First-principles data

According to hybrid DFT (HSE06), Br3KYb (Cm) has a computed Eg (direct) of 2.53 eV, a computed band gap with SOC of 1.91 eV and a computed Eg^dir (with SOC) of 1.91 eV.

At the hybrid DFT (HSE06) level, AgBr6KMn (P312) shows a computed Eg (direct) of 0.69 eV.

According to hybrid DFT (HSE06), CaCs2O7Ta2 (I4/mmm) has a computed Eg (direct) of 4.24 eV, a computed band gap with SOC of 3.55 eV and a computed Eg^dir (with SOC) of 4.15 eV.

According to hybrid DFT (HSE06), Cl7Mo3Se (P3m1) has a computed Eg (direct) of 2.40 eV.